Simulation summary

Crystal	Space group	Functional	Root mean square displacement (RMSD) of Yb along the crystallographic a axis at 298 K [angstrom]	u_rms(Yb) along b at 298 K [angstrom]	rms vibrational amplitude of ytterbium in the c direction at 298 K [angstrom]	Root mean square displacement (RMSD) of Cu along the crystallographic a axis at 298 K [angstrom]	u_rms(Cu) along b at 298 K [angstrom]	rms vibrational amplitude of copper in the c direction at 298 K [angstrom]
YbCu₂	Imma	r2SCAN	0.097	0.088	0.092	0.093	0.114	0.098